Simulation summary

## Hf0.5Zr0.5O2 (Pca2₁) doped with C at 6.25% of the cation sublattice, σ = 0, Hf15Zr15C2O64 SQS (one configuration), homogeneous P reversal through Pbcm, O anions traversing the metal planes
HSE06 on r²SCAN+rVV10 geometries results
remark: not checked against measurements
ferroelectric switching energy barrier: 233.1 meV per formula unit

## bare TiN(100) substrate compared with an amorphous Si3N4 substrate exposing 4.3 NH2 and 4.3 NH sites per nm², initial uptake of tricarbonyl(trimethylenemethane)ruthenium after the inhibitor trichloro(propyl)silane (100 Pa; a full layer wherever it stays), P_prec = 10 Pa
transition-state theory on optB88-vdW//r²SCAN+rVV10 (no better than guessing on published processes) results
remark: r2SCAN+rVV10 missed its lab check on sticking probabilities; first steps on ideal surfaces, not a film's selectivity; one patch of a glass that a learned potential made; the limits are for a further step that takes 1 s or no time; the slab has a lower form; this approach missed its lab check on selectivity; uptake on Si3N4 is rough; uptake on TiN(100) is rough
lower bound of log10 of the TiN(100)-to-Si3N4 uptake-rate ratio at 250 °C: 8.9
lower bound of log10 of the TiN(100)-to-Si3N4 uptake-rate ratio at 350 °C: 5.3
log10(r_TiN(100)/r_Si3N4) upper bound (250 °C): 11.1
log10(r_TiN(100)/r_Si3N4) upper bound (350 °C): 9.0

## α-cristobalite SiO2(101) with 4.9 single silanols per nm², ordered monolayer of the aminosilane C16H21NSi (O-H* + R-SiMe2(NMe2) → O-SiMe2R* + HNMe2, R = biphenyl-4-yl), 2.45 molecules per nm², 2 per cell
optB88-vdW on rev-vdW-DF2 geometries results
remark: not checked against measurements
energy change per molecule on reaction of the gas with the uncoated surface (negative if energy is released): -1.68 eV

## bimolecular gas-phase abstraction step SiCl3 + MoO2Br2 → SiBrCl3 + MoO2Br
transition-state theory with Eckart tunneling on ωB97M-V//ωB97X-D3(BJ) results
remark: not checked against measurements; overstated, as the saddle lies below the reactants
base-10 logarithm of the limiting high-pressure rate constant k_∞ in cm³ molecule⁻¹ s⁻¹ at 100 °C: -13.6
base-10 logarithm of the limiting high-pressure rate constant k_∞ in cm³ molecule⁻¹ s⁻¹ at 200 °C: -14.0
base-10 logarithm of the limiting high-pressure rate constant k_∞ in cm³ molecule⁻¹ s⁻¹ at 300 °C: -14.2
base-10 logarithm of the limiting high-pressure rate constant k_∞ in cm³ molecule⁻¹ s⁻¹ at 400 °C: -14.3